DFT results

The band of the symmetric Si-H stretch of SiH3 bonded to Si (one mode per cell) at the reacting site after the step SiH4(g) → SiH3* + H* (at two neighbouring top atoms (bare Si and bare Si)) on otherwise H-terminated Si(111) (simulation cell of 1.2 nm²) was studied in rev-vdW-DF2 (remark: the product may have lower forms), where its vibrational frequency in the harmonic approximation equals 2127 cm-1.
The carbon–sulfur complex (CSi–SO) in alpha-quartz O2Si (charge +1, C1 symmetry, local vibrational mode: the highest of 2, mainly a stretch of O-C) was studied in r2SCAN (remark: its lab check passed, but had no case like this), where its vibrational frequency in the harmonic approximation equals 1506 cm-1, its harmonic frequency with ¹³C substituted for ¹²C at the defect C atom equals 1468 cm-1 and its harmonic wavenumber after ¹⁶O → ¹⁸O isotopic substitution of one oxygen atom 1.28 Å from the defect's carbon equals 1489 cm-1.